First-principles data

| Formula | System | Method | Result |
|---|---|---|---|
| low-cristobalite SiO2(101) with 4.9 single silanol groups per square nanometre | reaction O-H* + SiMe3(NEt2) → O-SiMe2(NEt2)* + CH4 (first ligand exchange), in-plane supercell area 1.63 nm² | r²SCAN+rVV10 | ZPE correction to the activation barrier, relative to the adsorbed state -0.03 eV; ΔZPE of the transition state relative to the separated reactants -0.01 eV; zero-point energy correction to the adsorption energy before reaction 0.02 eV; zero-point correction to ΔE_rxn, from the separated reactants to the separated products -0.02 eV |
| bare Si(001)-2×1 surface | reaction SiH2Cl2(g) → SiHCl2* + H* (dissociative adsorption) at neighbouring atoms of two dimers in one row (bare Si and bare Si), in-plane supercell area 2.36 nm² | r²SCAN+rVV10 | ZPE correction to the activation barrier, relative to the adsorbed state -0.04 eV; ΔZPE of the transition state relative to the separated reactants -0.04 eV; zero-point energy correction to the adsorption energy before reaction 0.00 eV |
| otherwise uncovered silicon (001) surface with 2×1 periodicity | reaction BH2* → BH* + H* (decomposition of an adsorbed fragment; the group's H moves to a surface Si atom that is three or more bonds from its site, and its B atom bonds to a surface Si atom that is two bonds from its site) at the two atoms of one dimer (Si-BH2 and Ge-H), in-plane supercell area 2.36 nm² | r²SCAN+rVV10 | change in activation barrier due to zero-point energy -0.08 eV |